Calculated properties

bare Ir(111) slab, Cl atom (in Cl3MoO; bonded to Mo) of reacted MoOCl4 (split into Cl3MoO (on Ir) and Cl (on Ir)), coverage 0.98 × 10¹⁴ cm⁻² | PBEsol ΔSCF on r2SCAN+rVV10 geometries (remark: its lab check passed, but had no case like this; other products may be lower; a charge-transfer final state, so the main line may lie higher) | core-level Cl 2p3/2 binding energy (from the Fermi level, calibrated to one measured line) 198.07 eV
clean RuAl(110) slab, Cl atom (bonded to Zr, and to Ru of the surface; one of 4 alike) of intact adsorbed ZrCl4, coverage 1.00 × 10¹⁴ cm⁻² | PBEsol ΔSCF on r2SCAN+rVV10 geometries (remark: its lab check passed, but had no case like this) | core-level Cl 2p3/2 binding energy (from the Fermi level, calibrated to one measured line) 198.60 eV
bare Mo(110) slab, Cl atom (bonded to 3 Mo of the surface) of the adsorbed product of the step BCl3 → BCl2* + Cl*, coverage 0.89 × 10¹⁴ cm⁻² | PBEsol ΔSCF on r2SCAN+rVV10 geometries (remark: its lab check passed, but had no case like this; the product may have lower forms) | core-level Cl 2p3/2 binding energy (from the Fermi level, calibrated to one measured line) 199.47 eV
amorphous HfO$_2$ with 6.7 OH groups/nm², Cl atom (bonded to Al; accepting an H bond from O; one of 2 alike) of intact adsorbed AlCl3, coverage 0.84 × 10¹⁴ cm⁻² | PBEsol ΔSCF on r2SCAN+rVV10 geometries (remark: its lab check passed, but had no case like this; one small patch, and a learned potential made the glass; a bond of the surface opens) | core-level Cl 2p3/2 binding energy (from the vacuum level of the adsorbate-free surface, calibrated to one measured line) 204.12 eV
hydroxyl-covered (0001) face of alpha-Al$_2$O$_3$ bearing 15.3 bridged OH groups per square nanometre, Cl atom (bonded to Al; accepting 2 H bonds from O; one of 3 alike) of intact adsorbed AlCl3, coverage 0.73 × 10¹⁴ cm⁻² | HSE06 ΔSCF on r2SCAN+rVV10 geometries (remark: its lab check passed, but had no case like this) | core-level Cl 2p3/2 binding energy (from the vacuum level of the adsorbate-free surface, calibrated to one measured line) 203.67 eV
bare β-Si3N4(0001), Cl atom (bonded to Si of the surface) of reacted HCl (split into Cl (on Si) and H (on N)), coverage 0.67 per nm² | HSE06 ΔSCF on r2SCAN+rVV10 geometries (remark: its lab check passed, but had no case like this; the surface is metastable, as it has a lower form; other products may be lower) | core-level Cl 2p3/2 binding energy (from the vacuum level of the adsorbate-free surface, calibrated to one measured line) 204.90 eV
hydroxylated α-cristobalite SiO$_2$(101) (single silanols, 4.9 OH/nm²), Cl atom (in CH3Cl2HfO; bonded to Hf; Cl-Hf 2.39 Å) of the adsorbed product of the step O-HfCl3* + MeOH → O-HfCl2(OMe)* + HCl (earlier: HfCl4 binds at O-H and loses Cl as HCl), coverage 0.61 × 10¹⁴ cm⁻² | HSE06 ΔSCF on r2SCAN+rVV10 geometries (remark: its lab check passed, but had no case like this; the product may have lower forms) | core-level Cl 2p3/2 binding energy (from the vacuum level of the adsorbate-free surface, calibrated to one measured line) 204.83 eV
Ru(0001), with a quarter layer of O in hcp hollows (2×2), Cl atom (in ClGa; bonded to Ga) of reacted GaCl3 (split into ClGa (on Ru) and 2 × Cl (on Ru)), coverage 0.99 per nm² | r2SCAN ΔSCF on r2SCAN+rVV10 geometries (remark: its lab check passed, but had no case like this; other products may be lower) | core-level Cl 2p3/2 binding energy (from the Fermi level, calibrated to one measured line) 198.44 eV
bare Pnma-NiSi(010) (shortest cell edge along b), Cl atom (in Cl4Si2; bonded to Si, and to Si of the surface) of reacted Si2Cl6 (split into Cl4Si2 (on Ni and Si) and 2 × Cl (on Si)), coverage 0.89 × 10¹⁴ cm⁻² | PBEsol ΔSCF on r2SCAN+rVV10 geometries (remark: its lab check passed, but had no case like this; the thin slab distorts; the surface is metastable, as it has a lower form; other products may be lower) | core-level Cl 2p3/2 binding energy (from the Fermi level, calibrated to one measured line) 199.50 eV
silicon (100) surface in the 2×1 reconstruction with one hydrogen atom bonded to each dimer atom, Cl atom (in Cl3Ga; bonded to Ga, and to Si of the surface) of reacted GaCl3 (inserted into a surface Si-Si bond), coverage 0.85 × 10¹⁴ cm⁻² | HSE06 ΔSCF on r2SCAN+rVV10 geometries (remark: its lab check passed, but had no case like this; other products may be lower) | core-level Cl 2p3/2 binding energy (from the vacuum level of the adsorbate-free surface, calibrated to one measured line) 204.44 eV
amorphous InGaZnO4 with 6.9 OH per nm², Cl atom (bonded to Si; one of 2 alike) of intact adsorbed Si2Cl6, coverage 0.86 per nm² | r2SCAN ΔSCF on r2SCAN+rVV10 geometries (remark: its lab check passed, but had no case like this; one small patch, and a learned potential made the glass; the surface is metastable, as it has a lower form; at best metastable, as a reacted form is lower; a bond of the surface opens) | core-level Cl 2p3/2 binding energy (from the vacuum level of the adsorbate-free surface, calibrated to one measured line) 204.52 eV
hydroxylated monoclinic ZrO$_2$($\bar{1}$11) surface (4.5 bridging OH/nm²), Cl atom (bonded to Zr of the surface; accepting 2 H bonds from O) of reacted SiMe3Cl (split into C3H9Si (on O) and Cl (on Zr)), coverage 0.75 × 10¹⁴ cm⁻² | r2SCAN ΔSCF on r2SCAN+rVV10 geometries (remark: its lab check passed, but had no case like this; other products may be lower) | core-level Cl 2p3/2 binding energy (from the vacuum level of the adsorbate-free surface, calibrated to one measured line) 202.64 eV